DFT results

Task: estimate the r2SCAN+rVV10 result for FE PbTiO$_{3}$ (tetragonal, P4mm, (001) orientation) between the Ni-terminated faces of two NiAl(001) electrodes shorted together (16 cation planes, TiO$_{2}$/PbO terminated (bottom/top), CsCl-type NiAl electrodes strained to the film, abrupt monodomain model, P pointing away from the top interface) (remark: not checked against measurements; carriers spilled into the film in r2SCAN+rVV10, so barriers and fields reflect a pinned band edge, not the interface).
Answer: out-of-plane zero-field polarization of the structure at the film center 61.4 μC/cm² and D at the film center 58.7 μC/cm²

Task: estimate the r2SCAN+rVV10 result for a short-circuited Rh(001)/PbTiO$_{3}$(001)/Rh(001) capacitor with a tetragonal P4mm film (16 cation-plane slab terminated by TiO$_{2}$ at the bottom and PbO at the top, Rh electrodes (fcc) strained in-plane to the film, abrupt interfaces, single domain, P up (away from the bottom interface)) (remark: not checked against measurements).
Answer: out-of-plane zero-field polarization of the structure at the film center 91.5 μC/cm², D at the film center 91.5 μC/cm², out-of-plane strain at the film centre with respect to bulk constrained to the same in-plane lattice 0.0 % and average out-of-plane polar cation–anion displacement in the bulk 0.41 angstrom

Q: What does r2SCAN+rVV10 give for a shorted MIM capacitor with a wurtzite Zn$_{0.67}$Mg$_{0.33}$O(0001) dielectric and Mo(110) electrodes (8 cation layers, ordered zigzag-chain alloy, bcc Mo electrodes lattice-matched to the film, monodomain) (remark: not checked against measurements; the electrode is strained by up to 5.3%; an interface reacted; carriers spilled into the film in r2SCAN+rVV10, so barriers and fields reflect a pinned band edge, not the interface)?
A: The P$_{z}$(mid-film structure) − P$_{z}$(layered hexagonal) at zero field is 84.3 μC/cm² and the D at the film center is 85.6 μC/cm².

Task: estimate the r2SCAN+rVV10 result for a shorted capacitor of tetragonal (P4mm) BaTiO3 (001) between Pt(001) electrodes (17 cation planes thick, ending in BaO, fcc Pt strained to fit the film, abrupt single-domain model, with Sr in place of all the outermost cations at its top interface, polarized away from the top interface) (remark: not checked against measurements).
Answer: out-of-plane zero-field polarization of the structure at the film center 36.6 μC/cm², D at the film center 37.0 μC/cm², out-of-plane strain at the film centre with respect to bulk constrained to the same in-plane lattice 0.2 % and average out-of-plane polar cation–anion displacement in the bulk 0.14 angstrom

Task: estimate the r2SCAN+rVV10 result for a shorted capacitor of wurtzite Al$_{0.67}$Sc$_{0.33}$N (0001) between a platinum (111) bottom electrode and a tungsten (110) top electrode (8 cation planes thick, ordered alloy with zigzag chains of the rarer cation, fcc Pt and bcc W strained to fit the film, abrupt single-domain model, polarized toward the top interface) (remark: not checked against measurements; an electrode reconstructed).
Answer: P$_{z}$(mid-film structure) − P$_{z}$(layered hexagonal) at zero field 104.2 μC/cm², D at the film center 103.1 μC/cm² and out-of-plane strain at the film centre with respect to bulk constrained to the same in-plane lattice -0.3 %

Task: estimate the r2SCAN+rVV10 result for a metal-ferroelectric-metal stack of (111)-oriented Pca2_1 Hf$_{0.5}$Zr$_{0.5}$O$_{2}$ and Ir(111) electrodes at zero bias (6 cation planes thick, ordered alloy, fcc Ir strained to fit the film, abrupt single-domain model, polarization counted from cubic fluorite, with 1/2 F added for each outermost cation at its top interface, polarized toward the top interface) (remark: not checked against measurements).
Answer: polarisation perpendicular to the film for its central atomic structure at E = 0, relative to Fm-3m fluorite 37.7 μC/cm², D at the film center 38.5 μC/cm², out-of-plane strain at the film centre with respect to bulk constrained to the same in-plane lattice -0.4 % and average out-of-plane polar cation–anion displacement in the bulk 0.17 angstrom